DFT results

Within HSE06, a Ge dopant on a Pb site (GePb) in orthorhombic lead(II) zirconate (4-fold oxygen-coordinated 4g site, mean bond distance 2.50 Å) (remark: the host's gap is unsure) is found to have an E(+2/0) - E_VBM of 1.67 eV and an E_CBM - E(+2/0) of 2.25 eV.